First-principles data

Q: What does r²SCAN+rVV10 give for a free-standing (110) film of 8 cation layers cut from cubic (Fm-3m) ZrO2 (with 3 H2O taken up on each face per 36 Å² cell) (remark: not checked against measurements; the film left that phase as it relaxed, and what it became depends on the search)?
A: The excess in-plane normal force per unit width per face perpendicular to the 5.08 Å cell edge (positive in tension) is -5.06 N/m and the abs. excess shear stress (per face, along the 5.08 Å cell axis) is 0.09 N/m.